DFT results

CuBiSeCl₂ (space group Cmcm), +1.6% isotropic strain within the (001) plane by rev-vdW-DF2 -> E_strained − E_unstrained 1.193 meV atom⁻¹
Mo₄Te₃ (space group R3̄m), (0001) in-plane biaxial strain of +1.6%, no out-of-plane cell relaxation by PET-OMAD-S (machine-learned potential) -> E_strained − E_unstrained 7.663 meV atom⁻¹, mean in-plane normal stress in the tension-positive convention 3.918 GPa
ordered Ge₀.₅Si₂.₅N₄ (space group R3̄m), (0001) in-plane biaxial strain of +1.5%, no out-of-plane cell relaxation by GFN1-xTB (tight binding) -> E_strained − E_unstrained 7.375 meV atom⁻¹, mean in-plane normal stress in the tension-positive convention 8.237 GPa
rhombohedral germanium monotelluride, -1% isotropic strain within the (112̄0) plane by DFT-PBE -> E_strained − E_unstrained 1.332 meV atom⁻¹, mean in-plane normal stress in the tension-positive convention -0.761 GPa
10H-silicon carbide (space group P3m1), under uniaxial strain of +3.6% in the [11̄00] direction by PET-MAD-S 1.6 (machine-learned potential) -> E_strained − E_unstrained 17.66 meV atom⁻¹, longitudinal stress in uniaxial tension (+) or compression (−) 15.01 GPa
Ga₂InN₃ (space group P3̄m1), under uniaxial strain of -2% in the [112̄0] direction by PET-OMat-S+D3(BJ) (machine-learned potential) -> E_strained − E_unstrained 4.127 meV atom⁻¹, longitudinal stress in uniaxial tension (+) or compression (−) -6.243 GPa
gamma-tin(II) fluoride (space group P4₁2₁2), +1% isotropic strain within the (001) plane by LAK -> E_strained − E_unstrained 0.167 meV atom⁻¹, mean in-plane normal stress in the tension-positive convention 0.441 GPa
W2S3Se (space group Pmm2), +2% uniaxial strain along [001] by PBE+D3(BJ) -> E_strained − E_unstrained 4.869 meV atom⁻¹, longitudinal stress in uniaxial tension (+) or compression (−) 4.255 GPa
GeSb₂Te₄ (GST124) (space group R3̄m), -1.2% isotropic strain within the (0001) plane by PET-OMat-S (machine-learned potential) -> E_strained − E_unstrained 0.456 meV atom⁻¹, mean in-plane normal stress in the tension-positive convention -0.181 GPa
MnFePtNi (space group P4mm), +3% biaxial strain in the (100) plane by MACE-MPA-0 (machine-learned potential) -> E_strained − E_unstrained 24.28 meV atom⁻¹, mean in-plane normal stress in the tension-positive convention 9.343 GPa
ordered Hf₀.₅Zr₀.₅O₂ (space group P4̄m2), +1.5% isotropic strain within the (100) plane by MACE-MPA-0 (machine-learned potential) -> E_strained − E_unstrained 3.534 meV atom⁻¹, mean in-plane normal stress in the tension-positive convention 3.158 GPa
Li2InPb (space group Fm-3m), +2% biaxial strain in the (001) plane by DFT-r2SCAN -> E_strained − E_unstrained 1.976 meV atom⁻¹, mean in-plane normal stress in the tension-positive convention 0.819 GPa
In2Ga2Se3Te (space group Cm), +3% biaxial strain in the (100) plane, other dimensions held by PBE+D3(BJ) -> E_strained − E_unstrained 13.66 meV atom⁻¹, mean in-plane normal stress in the tension-positive convention 2.421 GPa
GaNbC₂ (space group P6₃mc), +1.5% isotropic strain within the (112̄0) plane by WC -> E_strained − E_unstrained 4.418 meV atom⁻¹, mean in-plane normal stress in the tension-positive convention 3.580 GPa
TiNiSi₂ (space group P4/mmm), under uniaxial strain of +0.8% in the [001] direction by PET-MAD-S 1.6 (machine-learned potential) -> E_strained − E_unstrained 0.536 meV atom⁻¹, longitudinal stress in uniaxial tension (+) or compression (−) 1.723 GPa
Li₂AgAl₃O₆ (space group C2/m), -2.4% isotropic strain within the (001) plane by MACE-MPA-0 (machine-learned potential) -> E_strained − E_unstrained 9.127 meV atom⁻¹, mean in-plane normal stress in the tension-positive convention -6.646 GPa
MoWS2Te2 (space group P-6m2), +1.5% biaxial strain in the (0001) plane, other dimensions held by PBE+D3(BJ) -> E_strained − E_unstrained 6.225 meV atom⁻¹, mean in-plane normal stress in the tension-positive convention 3.276 GPa
GaN (gallium(III) nitride), (0001) in-plane biaxial strain of +1%, no out-of-plane cell relaxation by DFT-PBE -> E_strained − E_unstrained 3.179 meV atom⁻¹, mean in-plane normal stress in the tension-positive convention 4.154 GPa
LiNbO3-type lithium tantalate, under uniaxial strain of +1.6% in the [0001] direction, other dimensions fixed by r²SCAN+SOC -> E_strained − E_unstrained 2.355 meV atom⁻¹, longitudinal stress in uniaxial tension (+) or compression (−) 4.451 GPa
YLuAl₂O₆ (space group P3̄m1), +1.6% isotropic strain within the (0001) plane by MACE-MPA-0+D3(BJ) (machine-learned potential) -> E_strained − E_unstrained 3.789 meV atom⁻¹, mean in-plane normal stress in the tension-positive convention 3.252 GPa
rock-salt LiCl (space group Fm-3m), -1% uniaxial strain along [111] by BLYP -> E_strained − E_unstrained 0.401 meV atom⁻¹, longitudinal stress in uniaxial tension (+) or compression (−) -0.573 GPa
HfWMo₂N₄ (space group C2/m), +2% isotropic strain within the (001) plane by SevenNet-l3i5 (machine-learned potential) -> E_strained − E_unstrained 9.710 meV atom⁻¹, mean in-plane normal stress in the tension-positive convention 6.869 GPa
ScGa₂PO₇ (space group Cm), under uniaxial strain of +1.5% in the [010] direction, other dimensions fixed by PET-OMat-S (machine-learned potential) -> E_strained − E_unstrained 1.248 meV atom⁻¹, longitudinal stress in uniaxial tension (+) or compression (−) 2.207 GPa
Ta₂PdS₆, ultrathin sheet, biaxially strained in plane by +0.5% by PET-OMAD-S (machine-learned potential) -> E_strained − E_unstrained 0.556 meV atom⁻¹, mean in-plane 2D stress (positive = tensile) 0.546 N/m